Simulation summary

compound & space group & system & theory & average volume per atom [Å3/atom] \\
\hline
ordered Ga0.5Al0.5As0.5Sb0.5 & P3m1, trigonal & - & DFT (PBE) & 27.0 \\
AlNbTe4 & I222 & - & rev-vdW-DF2 & 34.7 \\
Ge2RuSi2Zr & C2, monoclinic & - & MACE-MPA-0 (machine-learned potential) & 15.7 \\
Al2GaN3 & Cm, monoclinic & -0.5% biaxial strain in the (001) plane & DFT (PBE) & 10.9 \\
Ba2NbO6Ru & Fm-3m, cubic & - & MACE-MPA-0 (machine-learned potential) & 13.9 \\
In4N5Y & I4/m, tetragonal & +1.5% biaxial strain in the (001) plane & DFT (PBEsol) & 13.2 \\
CaPb2Ti2 & P4/nmm, tetragonal & at 8 GPa & PET-OMAD-S (machine-learned potential) & 22.6 \\
Sr2Ag2AsBi & P-6m2 & - & DFT (PBE) & 28.3 \\